Simulation summary

With HSE06 band edges on the r2SCAN+rVV10 line-up, we obtain for a shorted capacitor of polar (Pca21) Hf0.5Zr0.5O2 (001) between Ta-ended TaN(111) electrodes (8 cation planes thick, ordered alloy, rock-salt TaN strained to fit the film, abrupt single-domain model, polarization counted from cubic fluorite, with 1/2 N added for each outermost cation at its top interface, polarized away from the top interface) (remark: this method missed its lab check; an electrode reconstructed) an electron Schottky barrier height with polarization pointing away from the interface of 1.47 eV, an n-type Schottky barrier with polarisation pointing towards the interface of 2.26 eV, a φBp at the interface where P points from the electrode into the film of 4.31 eV and a Schottky barrier for holes ΦBp (P toward the contact) of 3.52 eV.